First-principles data

Nb3WSi2C6 (P3m1), neutral Si vacancy (site 1 of 2), 36-atom cell by r²SCAN -> density of states within about 0.4 eV of the Fermi level 0.419 states/eV per atom
Ni2CuIn (I-4m2), neutral indium-site vacancy (V_In), 32-atom supercell, referenced to the pure elements by r²SCAN+rVV10 -> defect formation energy 2.45 eV